{"formula": "amorphous phase of In-Ga-Zn-O with 5:1:6 cation stoichiometry", "case": "In atom (neighbours O at 2.10, 2.15, 2.27, 2.29 and 2.38 Å; H at 2.02 Å; nearest metal In at 3.31 Å; 2.02 Å from the defect) at an O vacancy holding one H (charge 0; as H on metal; the missing O was bonded to 2 In and 2 Zn; nearest metals In at 1.6 Å, In at 2.1 Å, Zn at 2.3 Å, Zn at 3.1 Å and Zn at 3.5 Å)", "xc": "HSE06 on r2SCAN geometries", "remark": "not checked against measurements; a learned potential made the glass; it may ionize in a larger cell; this method's Ga and In couplings were 30 to 70% too small in two measured radicals; the isotropic part lacks core polarization; this form is never the stable one in HSE06", "¹¹⁵In Fermi contact hyperfine coupling [MHz]": 50.1, "principal value of A(¹¹⁵In) with the smallest magnitude [MHz]": 44.1, "¹¹⁵In hyperfine coupling tensor principal component (intermediate in magnitude) [MHz]": 44.5, "largest-magnitude eigenvalue of the In-115 hyperfine matrix [MHz]": 61.7}
{"formula": "amorphous oxide of In and Ga in the atomic ratio 1:2", "case": "In atom (neighbours O at 2.12, 2.13, 2.17, 2.19 and 2.22 Å; H at 2.05 Å; nearest metal In at 2.97 Å; 2.05 Å from the defect) at an O vacancy holding one H (charge 0; as H on metal; the missing O was bonded to 2 In and 2 Ga; nearest metals Ga at 1.8 Å, In at 2.0 Å, In at 2.3 Å, Ga at 2.5 Å and Ga at 3.7 Å)", "xc": "HSE06 on r2SCAN geometries", "remark": "not checked against measurements; a learned potential made the glass; it may ionize in a larger cell; this method's Ga and In couplings were 30 to 70% too small in two measured radicals; the isotropic part lacks core polarization; this form is never the stable one in HSE06", "¹¹⁵In Fermi contact hyperfine coupling [MHz]": 137, "principal value of A(¹¹⁵In) with the smallest magnitude [MHz]": 130, "¹¹⁵In hyperfine coupling tensor principal component (intermediate in magnitude) [MHz]": 131, "largest-magnitude eigenvalue of the In-115 hyperfine matrix [MHz]": 151}
{"formula": "amorphous oxide of In and Ga in the atomic ratio 1:5", "case": "In atom (neighbours O at 2.10, 2.15, 2.18, 2.18, 2.21 and 2.42 Å; nearest metal Ga at 2.98 Å; 3.75 Å from the defect) at an O vacancy holding one H (charge 0; as H on metal; the missing O was bonded to 3 Ga; nearest metals Ga at 2.1 Å, Ga at 2.3 Å, Ga at 2.5 Å, Ga at 3.2 Å and In at 3.4 Å)", "xc": "LAK on r2SCAN geometries", "remark": "not checked against measurements; a learned potential made the glass; the isotropic part lacks core polarization; this form is never the stable one in HSE06", "¹¹⁵In Fermi contact hyperfine coupling [MHz]": 57.3, "principal value of A(¹¹⁵In) with the smallest magnitude [MHz]": 56.5, "¹¹⁵In hyperfine coupling tensor principal component (intermediate in magnitude) [MHz]": 56.9, "largest-magnitude eigenvalue of the In-115 hyperfine matrix [MHz]": 58.4}